With r²SCAN+rVV10, we obtain for a surface Ir atom (bonded to H and 9 Ir; level with the adsorbate-free surface's top heavy atom; one of 2 alike) beside reacted Si2H6 (split into H2Si2 (on Ir) and 4 × H (on Ir)) on clean (111) surface of iridium (coverage 0.98 per nm²) (remark: other products may be lower) a bonded Ir–H distance of 1.95 angstrom, a shortest Ir-Ir bond distance of 2.62 angstrom and a longest Ir–Ir bond length of 2.76 angstrom.